fluorinated (0001)-oriented alpha-phase Al2O3, fluorine areal density 10.2×10¹⁴ cm⁻², top Al atom (originally bonded to 3 F and 3 O) carrying 1 OH (the surface has 1 F fewer), with surface reconstruction, 1.37 nm² surface cell
functional: r2SCAN+rVV10
remark: the surface has many rebuilt forms, and lower ones may exist
Bader net atomic charge (NAC) of Al: 2.62 e
net Bader charge of all ligands: -0.84 e
displacement of the Al atom away from the surface: 0.02 Å
shortest Al–surface bond length: 1.74 Å
number of surface atoms still bonded to the Al atom: 5

cubic ordered Mg0.75Cd0.25Te (space group P-43m, #215), aluminum on the magnesium site, atomically ordered alloy
functional: r2SCAN+rVV10
remark: this charge state isn't settled
Bader charge of the Al atom in charge state +1: 2.03 e
Bader charge of the Al atom in charge state -1: 0.69 e